DFT results

Calculations on WAlAcO6 (space group P-31c) with r2SCAN yield a valence-band separation E_v1 − E_v2 of 0.26 eV.
With r2SCAN, we obtain for LuSrGe4N7 (space group P6_3mc) a valence-band separation E_v1 − E_v2 of 0.00 eV.
With r2SCAN, we obtain for cadmium oxide (space group I4/m) a valence-band separation E_v1 − E_v2 of 0.11 eV.
With r2SCAN+rVV10, we obtain for BaCaMgAs2 (space group Cmc21) a valence-band separation E_v1 − E_v2 of 0.23 eV.
Calculations on Cr2LaKO8 (space group P2_1/c) with r2SCAN yield a valence-band separation E_v1 − E_v2 of 0.00 eV.
Calculations on Ag5Br4F (space group R3m) with r2SCAN+rVV10 yield a valence-band separation E_v1 − E_v2 of 0.00 eV.
Calculations on Ga2Na7P5 (space group P2_1/m) with r2SCAN yield a valence-band separation E_v1 − E_v2 of 0.21 eV.
With r2SCAN+rVV10, we obtain for ordered MoSe1.5S0.5 (space group P3m1) a valence-band separation E_v1 − E_v2 of 0.37 eV.